Calculated properties

rev-vdW-DF2 gives the reaction Ru(acac)(CO)2* → Ru(acac)(CO)* + CO* on Ru/Si-terminated CsCl-type RuSi(110) (acac: acetylacetonate) (remark: this method missed its lab check) an activation barrier from the adsorbed reactant of 0.56 eV.
RPBE//rev-vdW-DF2 gives splitting of surface-bound AlH(acac) into AlH* and acac* at Cu(111) (acac: acetylacetonate) an activation barrier from the adsorbed reactant of 2.42 eV.
optB88-vdW//rev-vdW-DF2 gives the reaction MoOF4* → MoF4* + O* on Mo(110) precovered with 8.0 O per nm² (1.12 nm² cell) (remark: the same calculation in rev-vdW-DF2 missed its lab check on clean surfaces' barriers; the layer rearranges into a higher form than its reference, and a lower one may exist) an activation barrier from the adsorbed reactant of 0.04 eV, a reverse activation barrier from the separately adsorbed products of 0.71 eV, an energy of the transition state relative to the gas-phase reactant of -2.25 eV and an energy of the transition state less that on the clean surface, both relative to the gas of 1.34 eV.
RPBE//rev-vdW-DF2 predicts that the elementary step cyclo[CH(SiCl3)CHCHCHCH]_ads → cyclo[CH(SiCl2)CHCHCHCH]_ads + Cl_ads at the Si-terminated NbSi2(10-12) surface (remark: the surface itself rearranges) has an activation barrier from the adsorbed reactant of 1.67 eV and an energy of the transition state relative to the gas-phase reactant of 1.64 eV.
r2SCAN+rVV10//rev-vdW-DF2 predicts that SiFCH3* -> SiCH3* + F* on δ-Ni2Si(100) with Ni termination, in the b < a < c setting (remark: the same calculation in rev-vdW-DF2 missed its lab check) has an activation barrier from the adsorbed reactant of 0.94 eV.
rev-vdW-DF2 predicts that loss of one I atom from adsorbed MoI3 to the surface, forming MoI2* and I*, on Si-terminated Mo3Si(110) (remark: this method missed its lab check) has an activation barrier from the adsorbed reactant of 0.26 eV.
RPBE//rev-vdW-DF2 predicts that splitting of Ti(NH3)Br* into TiBr* + NH3* on the mixed nitrogen/titanium-terminated TiN(100) surface has an activation barrier from the adsorbed reactant of 0.60 eV.
RPBE//rev-vdW-DF2 gives loss of one H atom from adsorbed SiH3I to the surface, forming SiH2I* and H*, on Si-terminated WSi2(112) in the tetragonal phase (remark: DFT didn't follow the whole path; the reactant is unbound in this method, so this means little) an activation barrier from the adsorbed reactant of 0.33 eV.
RPBE//rev-vdW-DF2 gives the reaction MeCpH* → (MeCp)* + H* on Ir(211) (MeCpH: 1-methylcyclopentadiene) an activation barrier from the adsorbed reactant of 0.79 eV and an energy of the transition state relative to the gas-phase reactant of -1.14 eV.
RPBE//rev-vdW-DF2 predicts that dissociation of adsorbed CH3CH(CH2)NC(CH3)NCH(CH3)CH3 into CH3CH(CH3)NC(CH3)NC(CH2)CH3* and H* on Al-terminated θ-CuAl2(001) has an activation barrier from the adsorbed reactant of 1.10 eV.
r2SCAN+rVV10//rev-vdW-DF2 predicts that the surface reaction BHCl_ads → BCl_ads + H_ads on single-crystal W(110) (remark: the same calculation in rev-vdW-DF2 missed its lab check) has an activation barrier from the adsorbed reactant of 0.21 eV.
optB88-vdW//rev-vdW-DF2 gives the chain-breaking step C6* → CCCC* + C2* on the Si-terminated TaSi2(10-12) slab (chain-C6: a chain of bare carbon atoms) (remark: the same calculation in rev-vdW-DF2 missed its lab check) an activation barrier from the adsorbed reactant of 1.38 eV.
RPBE//rev-vdW-DF2 gives CH3C(C)CHC(C)C(a) → CH3C(C)CHCC(a) + C(a) on the ruthenium (0001) surface an activation barrier from the adsorbed reactant of 0.97 eV.
optB88-vdW//rev-vdW-DF2 predicts that the reaction CH2NH2* → CH2NH* + H* on Si-terminated hexagonal MoSi2(10-11) (remark: the same calculation in rev-vdW-DF2 missed its lab check; the surface itself rearranges) has an activation barrier from the adsorbed reactant of 0.94 eV.
r2SCAN+rVV10//rev-vdW-DF2 gives the dissociation of adsorbed CH3C to adsorbed CH2C and H on Sc/Si-terminated ScSi(010) (unit cell with c < a < b) (remark: the same calculation in rev-vdW-DF2 missed its lab check) an activation barrier from the adsorbed reactant of 0.92 eV.
rev-vdW-DF2 predicts that the reaction CH3C(CH)O* → CH3CCH* + O* on Al/Rh-terminated RhAl(110) (remark: this method missed its lab check) has an activation barrier from the adsorbed reactant of 0.81 eV.
rev-vdW-DF2 predicts that the dissociation step Mo(NH2)F5(ad) → MoF5(ad) + NH2(ad) on β-Mo2N(001) with mixed Mo/N termination (remark: this method missed its lab check) has an activation barrier from the adsorbed reactant of 0.26 eV.
r2SCAN+rVV10//rev-vdW-DF2 gives the reaction Al(EtCp)* → Al* + (EtCp)* on Al/Co-terminated CoAl(110) (remark: the same calculation in rev-vdW-DF2 missed its lab check; DFT didn't follow the whole path; the slab's lower magnetic state isn't used) an activation barrier from the adsorbed reactant of 1.08 eV and an energy of the transition state relative to the gas-phase reactant of -2.62 eV.
r2SCAN+rVV10//rev-vdW-DF2 predicts that the bond-breaking step N2H4* → NH2NH* + hydrogen adatom on rhodium (211) with a preadsorbed NH density of 9.4 nm⁻² (in-plane cell area 1.07 nm²) (remark: the same calculation in rev-vdW-DF2 missed its lab check on clean surfaces' barriers; the surface itself rearranges; the slab's lower magnetic state isn't used) has an activation barrier from the adsorbed reactant of 1.15 eV, a reverse activation barrier from the separately adsorbed products of 1.44 eV, an energy of the transition state relative to the gas-phase reactant of 0.23 eV and an energy of the transition state less that on the clean surface, both relative to the gas of 1.44 eV.
optB88-vdW//rev-vdW-DF2 gives the reaction Al(Me-amd)* → Al* + Me-amd* on Al-terminated RuAl(100) (Me-amd: N,N'-dimethylacetamidinate) (remark: the same calculation in rev-vdW-DF2 missed its lab check) an activation barrier from the adsorbed reactant of 0.27 eV.
r2SCAN+rVV10//rev-vdW-DF2 predicts that the loss of the N(CH3)2 ligand from Al(N(CH3)2)Br2* to form AlBr2* and N(CH3)2* on the Al-terminated (110) surface of Al3Ta (remark: the same calculation in rev-vdW-DF2 missed its lab check) has an activation barrier from the adsorbed reactant of 1.19 eV and an energy of the transition state relative to the gas-phase reactant of -1.79 eV.
rev-vdW-DF2 gives the reaction Ir(EtCp)(cod)* → Ir(cyclo[C(CHCH3)CHCHCHCH])(cod)* + H* on Al/Ir-terminated IrAl(110) (cod: 1,5-cyclooctadiene) (remark: this method missed its lab check) an activation barrier from the adsorbed reactant of 0.72 eV and an energy of the transition state relative to the gas-phase reactant of -0.26 eV.
RPBE//rev-vdW-DF2 gives the surface reaction CH3NHCHCH2_ads → CH3NHCCH2_ads + H_ads on single-crystal Ni(111) an activation barrier from the adsorbed reactant of 0.75 eV and an energy of the transition state relative to the gas-phase reactant of 0.46 eV.
rev-vdW-DF2 predicts that the decomposition SiHF* → SiF* + H* over Si-terminated IrSi(011), indexed with b < a < c (remark: this method missed its lab check) has an activation barrier from the adsorbed reactant of 0.52 eV.